{"formula": "N on O's site near the interface of amorphous SiO2 on amorphous InGaZnO4", "case": "5.5 Å into the amorphous SiO2 from interface 1, at a site bonded to 2 Si", "xc": "HSE", "remark": "one site in one model; a metastable level; includes a wider rearrangement of the stack; not converged with the cell's size; an unsure charge correction; this method missed its lab check; includes rebonding", "vertical transition level relative to the a-InGaZnO4 valence band maximum, q = +5 → +4 [eV]": 1.84, "structural relaxation energy after vertical charging, q = +5 to q = +4 [eV]": 1.45, "ΔQ (+5/+4) [amu^½ Å]": 7.1}